Ba2PbGeO6 [P4/mmm] by r²SCAN => calculated density 7.773 g/cm^3, mean NN distance 2.152 Å, lattice parameter a 5.775 Å, unit-cell parameter c 4.167 Å, average nearest-neighbor distance at the 6-coordinate Ge site 1.961 Å
orthorhombic BN [Fmm2], -3% uniaxial strain along [010], other dimensions held by LDA => elastic strain energy 1.248 meV/atom, axial stress under uniaxial loading (tensile positive) -1.135 GPa, hole conductivity effective mass (directional harmonic mean) 0.889 m0